- Zn<sub>2</sub>SSe (space group P-4m2), under biaxial strain of +1.5% in the (110) plane, other dimensions fixed: Stillinger-Weber (force field) elastic strain energy 5.627 meV atom⁻¹, average in-plane normal stress (+ tensile, − compressive) 2.723 GPa
- Mo<sub>5</sub>B<sub>6</sub> (space group Cmmm), under biaxial strain of +3% in the (001) plane, other dimensions fixed: GGA-PBEsol elastic strain energy 39.53 meV atom⁻¹, average in-plane normal stress (+ tensile, − compressive) 20.17 GPa
- LaLuO<sub>3</sub> (space group P3m1), +1.5% strain applied along the [11-20] axis: GGA-PBE elastic strain energy -0.191 meV atom⁻¹, uniaxial stress (+ tensile, − compressive) -0.072 GPa
- InGa<sub>5</sub>Sc<sub>2</sub>N<sub>8</sub> (space group P-42m), -2% strain applied along the [001] axis: GFN1-xTB (tight binding) elastic strain energy 1.315 meV atom⁻¹, uniaxial stress (+ tensile, − compressive) -1.730 GPa
- Sc2O3 (space group R3m), +1.2% uniaxial strain along [11-20]: CHGNet 0.3.0 (machine-learned potential) elastic strain energy 0.687 meV atom⁻¹, uniaxial stress (+ tensile, − compressive) 1.456 GPa
- Hf2TiSe6, sheet, +2% uniaxial strain in its plane, at right angles to a shortest lattice vector, other dimensions held: GGA-PBEsol elastic strain energy 2.611 meV atom⁻¹, uniaxial stress (tension positive) 1.218 N/m
- YAuCu4 (space group F-43m), +3% biaxial strain in the (001) plane: SevenNet-l3i5 (machine-learned potential) elastic strain energy 11.09 meV atom⁻¹, average in-plane normal stress (+ tensile, − compressive) 3.722 GPa
- coesite (SiO2) (space group C2/c), -4.5% biaxial strain in the (001) plane, other dimensions held: Vashishta (force field) elastic strain energy 17.27 meV atom⁻¹, average in-plane normal stress (+ tensile, − compressive) -5.649 GPa
- VS<sub>2</sub>, two-dimensional (2D) nanosheet, uniaxially strained in-plane by +3%, normal to a shortest lattice vector, remaining dimensions unchanged: SevenNet-0 (machine-learned potential) elastic strain energy 4.860 meV atom⁻¹, uniaxial stress (tension positive) 1.688 N/m
- BaPbHf<sub>2</sub>O<sub>6</sub> (space group P4/mmm), ε<sub>biax</sub> = +0.75% in the (110) plane: MACE-MPA-0 (machine-learned potential) elastic strain energy 1.569 meV atom⁻¹, average in-plane normal stress (+ tensile, − compressive) 2.267 GPa
- 6H-SiC (space group P6<sub>3</sub>mc), ε<sub>biax</sub> = -1% in the (0001) plane: Tersoff (force field) elastic strain energy 3.921 meV atom⁻¹, average in-plane normal stress (+ tensile, − compressive) -6.348 GPa
- MgHg<sub>3</sub>S<sub>3</sub>Se (space group Pm), ε<sub>biax</sub> = -1% in the (001) plane: SevenNet-0 (machine-learned potential) elastic strain energy 0.992 meV atom⁻¹, average in-plane normal stress (+ tensile, − compressive) -0.597 GPa
- Li5AgO2S (space group P4/mmm), -0.75% uniaxial strain along [100]: optB88-vdW elastic strain energy 0.241 meV atom⁻¹, uniaxial stress (+ tensile, − compressive) -0.630 GPa
- HfZrBr4Cl4 (space group P2), -1.5% uniaxial strain along [100]: PBE+D3(BJ) elastic strain energy 0.791 meV atom⁻¹, uniaxial stress (+ tensile, − compressive) -0.503 GPa
- CoNi<sub>2</sub>Cu (space group P4mm), ε<sub>biax</sub> = -3% in the (001) plane: GGA-PBE (remark: doubtful) elastic strain energy 16.02 meV atom⁻¹
- TlAlSSe (space group R3m), +2.25% biaxial strain in the (0001) plane, other dimensions held: optB88-vdW elastic strain energy 9.323 meV atom⁻¹, average in-plane normal stress (+ tensile, − compressive) 2.723 GPa